First-principles data

Task: estimate the MGGAC result for La$_2$Pt$_5$Zn$_5$ (Pmmm).
Answer: density of states within about 0.4 eV of the Fermi level 0.461 states/eV per atom

Q: What does DFT (LDA) give for V substituting for Mo (next to 2 S and 4 Te) in TiMo3S2Te6 (Pm) (1 in 6)?
A: The density of states within about 0.4 eV of the Fermi level is 0.566 states/eV per atom.

Task: estimate the r2SCAN+SOC result for Ta3WCo8 (P3m1).
Answer: density of states within about 0.4 eV of the Fermi level 1.363 states/eV per atom

Task: estimate the DFT (r2SCAN) result for Ca substituting for Mg in Ba2MgAg2 (P4/mbm) (1 in 6).
Answer: density of states within about 0.4 eV of the Fermi level 0.689 states/eV per atom

Q: What does DFT-PBEsol give for a substitutional Sb impurity at the Sn site in HfPd$_9$Sn$_2$ (P4/mmm) (1 in every 4 substituted)?
A: The density of states within about 0.4 eV of the Fermi level is 0.262 states/eV per atom.

Q: What does TM give for Sn substituting for In (11-fold site) in PdIn2 (C2/m) (1 in 24)?
A: The density of states within about 0.4 eV of the Fermi level is 0.371 states/eV per atom.

Q: What does OFR2 give for a neutral interstitial H atom in Ti$_2$Nb$_8$Ge$_3$Si$_3$ (P1) (periodic cell with 32 atoms)?
A: The density of states within about 0.4 eV of the Fermi level is 0.621 states/eV per atom.

Q: What does optB88-vdW give for a substitutional Cl impurity at the Se site (site 4 of 4) in TiSnPt$_2$Se$_8$ (P$\bar{1}$) (1 in every 16 substituted)?
A: The density of states within about 0.4 eV of the Fermi level is 0.303 states/eV per atom.